HfNb2VO8 in Cmmm | optB86b-vdW (remark: doubtful: the average over energy may be far from the value at the Fermi level itself, and can even change the other way) | DOS within ~0.4 eV of EF: 0.410 states/eV per atom
trigonal TaSi₅C₃Ge₃ in P3m1, trigonal | WC | DOS within ~0.4 eV of EF: 0.266 states/eV per atom
hexagonal W₃NbSe₈ in P6̄m2, hexagonal | rev-vdW-DF2 (remark: doubtful) | DOS within ~0.4 eV of EF: 0.224 states/eV per atom
WMoPt3Al7 in P312, -1.5% biaxial strain in the (11-20) plane | r²SCAN | DOS within ~0.4 eV of EF: 0.389 states/eV per atom | E_strain: 6.332 meV/atom | average in-plane stress (tensile positive): -4.520 GPa
Pb6Si5C in P3m1, on the lattice of Sn6Si5C | LDA | DOS within ~0.4 eV of EF: 0.418 states/eV per atom
monoclinic ordered W₀.₇₅Mo₀.₂₅S₀.₅Te₁.₅ in Pm, monoclinic | PBE+D3(BJ) | DOS within ~0.4 eV of EF: 0.308 states/eV per atom
monoclinic VZr₃Hf₂N₆ in C2, monoclinic, +1.5% uniaxial strain along [010] | GGA-PBE | DOS within ~0.4 eV of EF: 0.372 states/eV per atom
Ir5Pd3Pb2Ge2 in Pmm2, at 4.5 GPa | GGA-PBE | DOS within ~0.4 eV of EF: 0.619 states/eV per atom
trigonal Ti₃TaTe₈ in P3̄m1, trigonal | LDA | DOS within ~0.4 eV of EF: 0.537 states/eV per atom
trigonal VHfSSe₃ in P3m1, trigonal, +1% uniaxial strain along [1-100] | vdW-DF2 | DOS within ~0.4 eV of EF: 0.449 states/eV per atom | electron spin polarization in an energy window around EF: 67.65 % | largest on-site spin moment: 1.401 Bohr magnetons
tetragonal TaGaCu₄O₈ in I4̄m2, tetragonal | AM05 | DOS within ~0.4 eV of EF: 0.312 states/eV per atom | electron spin polarization in an energy window around EF: -14.40 % | largest on-site spin moment: 0.525 Bohr magnetons
Fe8Co5Ni3 in P2/m | GGA-PBE | DOS within ~0.4 eV of EF: 0.967 states/eV per atom | electron spin polarization in an energy window around EF: -67.11 % | largest on-site spin moment: 2.749 Bohr magnetons
trigonal Mo₃Ti₂HfN₆ in P3m1, trigonal | GGA-PBE | DOS within ~0.4 eV of EF: 0.404 states/eV per atom
tetragonal Ni₉FeMn₂ in P4/mmm, tetragonal | r2SCAN+rVV10 | DOS within ~0.4 eV of EF: 0.546 states/eV per atom | electron spin polarization in an energy window around EF: -40.50 % | largest on-site spin moment: 3.652 Bohr magnetons
cubic Ti₂MgO₄ in Fd3̄m, cubic | PBE+D2 | DOS within ~0.4 eV of EF: 0.584 states/eV per atom
Pt2GeSi in P21/c, on the lattice of Ni2GeSi | r²SCAN | DOS within ~0.4 eV of EF: 0.207 states/eV per atom
cubic Fe₄InLiO₈ in F4̄3m, cubic | GGA-PBEsol (remark: not the ground state; doubtful: the average over energy may be far from the value at the Fermi level itself, and can even change the other way) | DOS within ~0.4 eV of EF: 0.908 states/eV per atom | electron spin polarization in an energy window around EF: -5.33 %
Fe3Pt3PdNi5 in Pm, +1.5% uniaxial strain along [100] | r²SCAN | DOS within ~0.4 eV of EF: 0.649 states/eV per atom | electron spin polarization in an energy window around EF: -53.90 % | largest on-site spin moment: 3.382 Bohr magnetons
rock-salt HgO in Fm3̄m, cubic | GGA-PBE (remark: doubtful) | DOS within ~0.4 eV of EF: 0.193 states/eV per atom
trigonal Ti₃TaSe₈ in P3̄m1, trigonal | GFN1-xTB (tight binding) (remark: doubtful: it relaxed to a cell whose proportions differ from the given one's by over 8%) | DOS within ~0.4 eV of EF: 0.862 states/eV per atom
orthorhombic Zn₅Pt₅Li₂ in Cmm2, orthorhombic, -1% biaxial strain in the (001) plane | GGA-PBE | DOS within ~0.4 eV of EF: 0.341 states/eV per atom
CoAg4 in P-1 | LDA | DOS within ~0.4 eV of EF: 0.874 states/eV per atom | largest on-site spin moment: 1.648 Bohr magnetons
monoclinic NiCoSb₆ in C2/m, monoclinic, +2% biaxial strain in the (001) plane, other dimensions held | GGA-PBE | DOS within ~0.4 eV of EF: 0.425 states/eV per atom | E_strain: 10.44 meV/atom | average in-plane stress (tensile positive): 3.321 GPa
TiS in Pnma, on the lattice of TiSe | r²SCAN | DOS within ~0.4 eV of EF: 0.605 states/eV per atom
orthorhombic NiFe₇B₄ in Amm2, orthorhombic | r²SCAN | DOS within ~0.4 eV of EF: 0.470 states/eV per atom | electron spin polarization in an energy window around EF: -39.01 % | largest on-site spin moment: 2.523 Bohr magnetons
trigonal ordered W₀.₃₇₅Mo₀.₆₂₅N in P3m1, trigonal, at 6 GPa | LDA (VWN) | DOS within ~0.4 eV of EF: 0.382 states/eV per atom
orthorhombic MnNi in Amm2, orthorhombic, at 10 GPa | GGA-PBEsol | DOS within ~0.4 eV of EF: 1.281 states/eV per atom | largest on-site spin moment: 1.555 Bohr magnetons
trigonal NbTiHfN₃ in P3m1, trigonal | WC | DOS within ~0.4 eV of EF: 0.412 states/eV per atom
cubic In₅CuSe₈ in F4̄3m, cubic | r²SCAN | DOS within ~0.4 eV of EF: 0.269 states/eV per atom
tetragonal Al₈NiLa₂ in P4/mmm, tetragonal, +2.25% shear strain between [001] and [110] | GGA-PBE | DOS within ~0.4 eV of EF: 0.400 states/eV per atom | E_strain: 1.383 meV/atom | shear stress: 0.981 GPa
monoclinic TiWMoNbO₈ in Pm, monoclinic | GGA-PBE | DOS within ~0.4 eV of EF: 0.497 states/eV per atom
NbCr3C4 in C2/m, no spin | rev-vdW-DF2 | DOS within ~0.4 eV of EF: 0.910 states/eV per atom